Within r2SCAN+U, Bi2NiAlO6 in R3 (remark: may be too low, without LO-TO splitting) is found to have a phonon cutoff frequency of 645 cm^-1.
niobium oxytribromide in #113 (T/K = 300) was studied in r2SCAN+rVV10, where its median heat-carrier speed in the least thermally conductive direction equals 1.1 km s⁻¹ and its median relaxation time τ of the heat carriers in the most thermally resistive direction equals 7.7 ps.
Within r2SCAN+rVV10, CaSrBa2Se4 in #10 (T/K = 300) is found to have a phonon thermal conductivity in the a direction inside one 100 nm grain of 2.9 W/m-K, a b-axis lattice thermal conductivity of a single 100 nm grain of 3.3 W/m-K and a phonon thermal conductivity in the c direction inside one 100 nm grain of 2.8 W/m-K.
Conduction electrons in La4N2S3 in #58 was studied in HSE06 + SOC, where its 900 K Seebeck coefficient when doped to 1e+18 carriers per cubic centimeter equals -646 μV/K, its 900 K Seebeck coefficient when doped to 1e+19 carriers per cubic centimeter equals -448 μV/K, its 900 K Seebeck coefficient when doped to 1e+20 carriers per cubic centimeter equals -254 μV/K and its 900 K Seebeck coefficient when doped to 1e+21 carriers per cubic centimeter equals -80 μV/K.